DFT results

r²SCAN+rVV10 run on Sr5Ti4O13 (Ruddlesden-Popper), (001) film at -3% biaxial strain, space group Ccce (remark: not checked against measurements) finished: ⟨Sr–X⟩ bond length = 2.654 Å, minimum bond length around Sr = 2.512 Å, effective coordination number of Sr = 9.9, largest Sr displacement magnitude u_max from ideal positions = 0.06 Å, ⟨Ti–X⟩ bond length = 1.931 Å, minimum bond length around Ti = 1.901 Å
r²SCAN+rVV10 run on Sr3Ti2O7 (Ruddlesden-Popper), (001) film clamped to the lattice of LaNiO3, space group Ccce (remark: not checked against measurements) finished: ⟨Sr–X⟩ bond length = 2.664 Å, minimum bond length around Sr = 2.497 Å, effective coordination number of Sr = 9.6, largest Sr displacement magnitude u_max from ideal positions = 0.05 Å, ⟨Ti–X⟩ bond length = 1.932 Å, minimum bond length around Ti = 1.908 Å
r²SCAN+rVV10 run on perovskite cell of 8 SrTiO3 units with 4 of its strontium atoms replaced by calcium, one quasi-random cell, (001) film clamped to the lattice of SrVO3, space group Pm (remark: not checked against measurements; for one orientation of the dopants) finished: ⟨Sr–X⟩ bond length = 2.654 Å, minimum bond length around Sr = 2.461 Å, effective coordination number of Sr = 10.1, largest Sr displacement magnitude u_max from ideal positions = 0.12 Å, ⟨Ca–X⟩ bond length = 2.519 Å, minimum bond length around Ca = 2.309 Å